Calculated properties

zinc-blende Si$_{0.5}$Ge$_{0.5}$ by GGA-PBEsol -> density 3.897 g/cm³, mean distance to the nearest neighbour 2.406 Å, lattice constant a 5.557 Å, shortest distance from Si to another atom 2.406 Å
trigonal ZnK₂SiH₈ (space group No. 156) by r2SCAN+D3(BJ) -> density 1.454 g/cm³, mean distance to the nearest neighbour 1.729 Å, lattice constant a 5.725 Å, lattice constant c 7.235 Å, mean distance from the K site to its first shell of neighbours 2.819 Å